{"formula": "the reaction cyclo[CH(SiCl2)CHCHCHCH]* → (Cp)* + SiCl2* on Si-terminated C54-TiSi2(111)", "xc": "rev-vdW-DF2", "stretched Si-C bond length in the TS geometry (bond breaking) [Å]": 2.59, "ν‡ (magnitude of the imaginary frequency, fixed slab) [1/cm]": 107, "Bader charge on the adsorbate in the transition state (net) [e]": -0.66, "ZPVE correction to the forward barrier height [eV]": -0.03}
{"formula": "monoclinic HfO2", "sg": "P2_1/c", "case": "F-N pair (FO–NO), charge +1, spin 1/2, on the O site with 3 Hf at a mean 2.08 Å and the O site with 3 Hf at a mean 2.08 Å, about C1 symmetry, nucleus: Hf with 5 O at 2.06 to 2.19 Å, 1 N at 2.10 Å and 1 F at 2.17 Å, 2.1 Å from the atom with the most spin", "xc": "HSE06", "remark": "this charge is never the stable one; the isotropic part lacks core polarization", "isotropic hyperfine coupling constant of ¹⁷⁷Hf [MHz]": -23.7, "dipolar ¹⁷⁷Hf hyperfine coupling constant T (A∥ = a_iso + 2T) [MHz]": 2.69}
{"formula": "SrHfO3 perovskite (1 Y replacing Hf, 1 H interstitial, 8-f.u. cell)", "case": "zero-stress geometry in P1, lowest-energy atomic arrangement found, axes chosen so that apc ≤ bpc ≤ cpc", "xc": "GGA-PBEsol", "remark": "the same calculation in r2SCAN+rVV10 missed its lab check; the cell is polar, so this may be a frozen ferroelectric's response", "soft-mode frequency along the a axis [1/cm]": 122, "wavenumber of the soft transverse optical phonon polarised along b [1/cm]": 194, "soft-mode frequency along the c axis [1/cm]": 58, "soft-mode fraction of the ionic dielectric constant along a": 0.11, "soft-mode fraction of the ionic dielectric constant along b": 0.10, "relative weight of the soft mode in the phonon part of the permittivity (E ∥ c)": 0.15}
{"formula": "α-cristobalite SiO2 (101) with silanol number αOH = 4.9 nm⁻² (single silanols)", "case": "Al atom (in C2H8AlHfO3; bonded to 2 O and 2 C) of the adsorbed product of the step Hf-O-H* + AlMe3 → Hf-O-AlMe2* + CH4 (earlier: HfCl4 binds at O-H and loses Cl as HCl, then H2O replaces the grafted group's Cl with OH, releasing HCl (three times)), coverage 0.61 × 10¹⁴ cm⁻²", "xc": "r2SCAN on r2SCAN+rVV10 geometries", "remark": "the product may have lower forms", "ground-state q_Bader(Al) [e]": 2.36, "final-state Bader charge of Al, including the core-hole charge [e]": 2.56, "gain in QTAIM electron population of the adsorbate due to the core hole (exaggerates the charge transfer)": 0.12}
{"formula": "fluorosilicate glass (SiOF) with 7% F (modelled as Si36F8O68)", "case": "reaction Si-F + HCl → Si-Cl + HF of one molecule with one Si-F bond, at one 1.58 Å bond picked as typical, with the attacked Si bonded to F at 1.58, O at 1.60, O at 1.60 and O at 1.62 Å, and the leaving F to 1 Si, in the product", "xc": "r2SCAN+rVV10", "remark": "the glass is a bond-switching model", "Bader atomic charge Q of the attacked silicon centre [e]": 3.20, "net Bader charge on the reacting molecule's Cl [e]": -0.75}
{"formula": "ZnInGaO4", "sg": "R3m", "case": "Ga-site B (BGa)", "xc": "r2SCAN with HSE06 band edges + a polaron self-interaction correction", "remark": "such peaks were too low in GaN", "peak emission energy Eem for electron capture at charge +1 (if radiative) [eV]": 0.90}
{"formula": "the gas-phase dissociative ionization e⁻ + Et2S2 → CH3CH2SS + C2H5⁺ + 2 e⁻", "case": "parent molecule: diethyl disulfide", "xc": "B2GP-PLYP-D3(BJ)//ωB97X-D3(BJ)", "remark": "not checked against measurements", "0 K thermochemical threshold energy [eV]": 10.46}
{"formula": "thermal ALD of Ru on Ru(0001) from Ru(C2H5)Cp(CO)2, then chd", "case": "doses: 10 Pa for 2 s then 100 Pa for 10 s, with 5 s purges, chd: 1,3-cyclohexadiene", "xc": "a mean-field microkinetic model on optB88-vdW//rev-vdW-DF2 (worse than guessing on published processes)", "remark": "this model missed its lab check; the model has no sink for the precursor's carbon, so any that stays limits growth; no growth of Ru, with solid C favoured; that may be false, as this functional puts deposition too far uphill", "net Ru loading per cycle at T = 100 °C [atoms/nm²]": 0.00, "net Ru loading per cycle at T = 200 °C [atoms/nm²]": 0.00, "net Ru loading per cycle at T = 300 °C [atoms/nm²]": 0.00, "net Ru loading per cycle at T = 400 °C [atoms/nm²]": 0.00}
{"formula": "Ni2Al3(0001)", "sg": "P-3m1", "case": "D513 structure, 19.4 Å slab, relaxed in the 1×1 cell, cut between atomic planes 1.44 Å apart, with Al outermost on both sides", "xc": "r²SCAN", "work function φ [eV]": 4.33}
{"formula": "the transition state of the gas-phase protolysis Ga(CH3)3 + HI → Ga(CH3)2I + CH4", "case": "singlet path", "xc": "ωB97X-D3(BJ)", "bond-forming H···C distance [Å]": 1.66, "H–C Mayer bond order (forming bond)": 0.21}
{"formula": "the aqueous cleavage of the Ge-O bond of GeCl3-OGeH3 (a cluster model of GeO2) by HF", "case": "3 further explicit waters, etchant at 1 mol/L, associative path", "xc": "r2SCAN-D4/SMD//B3LYP-D4", "remark": "this method missed its lab check", "ΔGPC relative to isolated reactants (T = 25 °C) [kJ/mol]": 9.7}
{"formula": "Al3Sc", "sg": "Pm-3m", "case": "Ni on Sc's site", "xc": "r²SCAN", "Ni Bader charge [e]": -2.22, "local magnetic moment on Ni [μB]": 0.0, "relaxation volume [Å³]": -5.0, "minimum Ni-Al distance [Å]": 2.39}
{"formula": "gaseous SnH3(SiH3)", "case": "name: trihydrido(silyl)tin", "xc": "binary-encounter-Bethe (BEB) theory on Hartree-Fock orbitals with an ωB97M-V threshold", "remark": "not checked against measurements", "Maxwellian electron-impact ionization rate coefficient at Te = 2 eV [m³/s]": 2.9e-16, "Maxwellian electron-impact ionization rate coefficient at Te = 3 eV [m³/s]": 2.5e-15, "Maxwellian electron-impact ionization rate coefficient at Te = 5 eV [m³/s]": 1.6e-14, "Maxwellian electron-impact ionization rate coefficient at Te = 10 eV [m³/s]": 7.9e-14}
{"formula": "Si–N bond cleavage by aqueous H2PO4⁻ in the silicon nitride cluster model SiF3-NHSiH3", "case": "associative attack at 1 molar etchant, with 3 more water molecules included explicitly", "xc": "ωB97M-V/SMD//B3LYP-D4", "remark": "this method missed its lab check; the change with temperature is unreliable; ωB97M-V's Si-N barriers are far below those from measured etch rates", "largest free energy barrier at 80 °C measured from the reactants or any preceding minimum [kJ/mol]": 40.0, "lg(k/s⁻¹) per bond from Eyring theory at 80 °C and c(etchant) = 1 mol/L": 6.9, "largest free energy barrier at 160 °C measured from the reactants or any preceding minimum [kJ/mol]": 47.0, "lg(k/s⁻¹) per bond from Eyring theory at 160 °C and c(etchant) = 1 mol/L": 7.3}
{"formula": "2H-MoS2", "sg": "P63/mmc", "case": "F on S's site next to N on S's site, 2H polytype, at the measured lattice, charge 0, atom: F with 3 Mo at 2.27 Å and 1 N at 2.41 Å, part of the defect", "xc": "r²SCAN", "F Bader charge q (ground state) [e]": -0.71}
{"formula": "gas-phase reaction Ga(OMe)3 → GaH(OMe)2 + HCHO", "xc": "r2SCAN-D4//PBE0-D3(BJ)", "remark": "not checked against measurements", "single-step barrier height in enthalpy at 298 K [kJ/mol]": 153.4}